Simulation summary

Compound, Symmetry, Case, Functional, Result
cubic ordered Sn0.5Ge0.5, F-43m, -, DFT-PBE, a 6.210 Å
orthorhombic tungsten(IV) telluride, -, "two-dimensional crystal, 1 ML", PBE+D3(BJ), cleaving energy 0.58 J m-2